DFT results

GaIr2Sc in Fm-3m, cubic by DFT (PBE) → formation energy per atom -0.78 eV atom⁻¹
Na2Be4SiP2 in I4/mmm by LAK → formation energy per atom -0.26 eV atom⁻¹
VO(PO4)·H2O in P2_1, monoclinic by r2SCAN+D4 → formation energy per atom -2.02 eV atom⁻¹ [observed: VOPO4(H2O) (phase not stated): formation enthalpy = -1954.3 kJ/mol (298 K)]
CoLi4O6Sn in C2, monoclinic by r2SCAN+U → formation energy per atom -1.89 eV atom⁻¹
BBeNaP2 in I-4m2, tetragonal by DFT (r2SCAN) → formation energy per atom -0.19 eV atom⁻¹
Co2FeO4 in Imma by r2SCAN+U → formation energy per atom -1.43 eV atom⁻¹
NiSb6Ti2 in I4/m, tetragonal by DFT (r2SCAN) → formation energy per atom -0.18 eV atom⁻¹
BeCrLa2O6 in Fm-3m, cubic by DFT (r2SCAN) → formation energy per atom -3.05 eV atom⁻¹